Within r2SCAN+rVV10, TiCo2Se3 [P21/m, no. 11] is found to have a total magnetic moment per atom of 0.6 μB/atom.
Within r²SCAN, GdNiGa [P-62m, no. 189] is found to have a total magnetic moment per atom of 2.5 μB/atom.
Ti2VSe6 [C2/m, no. 12] was studied in HSE06+D3(BJ), where its total magnetic moment per atom equals 0.2 μB/atom.
the HfNb2TiO8 (100) surface [Cmm2, no. 35] (10.1 Å film) was studied in LDA (remark: doubtful: the cells may differ in a second way, such as a distortion that only some of them made, so their differences needn't come from the stated change), where its total magnetic moment per atom equals 0.1 μB/atom.
Within HSE06, the ScCr2Te4 (001) surface [C2/m, no. 12] (12.2 Å film) is found to have a total magnetic moment per atom of 1.0 μB/atom.
the MnAgZn (100) surface [P4/nmm, no. 129] (4.2 Å film) was studied in PBEsol (remark: doubtful: the cell's symmetry or starting geometry may have kept it from a lower structure), where its total magnetic moment per atom equals 0.1 μB/atom.
The (100) surface of Sr2NiO3Cl [P4/nmm] (3.8 Å film) was studied in PBEsol, where its total magnetic moment per atom equals 0.2 μB/atom.
DyPd2In [Fm-3m, no. 225] was studied in PBEsol, where its total magnetic moment per atom equals 1.2 μB/atom.
Within r²SCAN, the UBi2 (100) surface [P4/nmm, no. 129] (4.4 Å film) (remark: not the ground state) is found to have a total magnetic moment per atom of 0.7 μB/atom.
the Mn2TiS4 (010) surface [Cm, no. 8] (4.8 Å film) was studied in HSE06, where its total magnetic moment per atom equals 0.9 μB/atom.
Within HSE12s, Fe2GeO5 [Cmcm, no. 63] is found to have a total magnetic moment per atom of 1.2 μB/atom.
Within AM05, Fe3Co5 [I4/mmm] is found to have a total magnetic moment per atom of 1.9 μB/atom.
the Hf2MnIr (110) surface [P4/mmm, no. 123] (11.2 Å film) was studied in r²SCAN, where its total magnetic moment per atom equals 0.3 μB/atom.
the Ni3Cu (010) surface [C2/m, no. 12] (3.7 Å film) was studied in PBEsol, where its total magnetic moment per atom equals 0.5 μB/atom.
A slab model of the (100) surface of Ti2C (about 10 Å thick, with Zr for the outermost Ti) was studied in r²SCAN, where its total magnetic moment per atom equals 0.1 μB/atom.
Within HSE06, the (100) surface of HfMn2P2 [I4/mmm] (3.8 Å film) is found to have a total magnetic moment per atom of 1.6 μB/atom.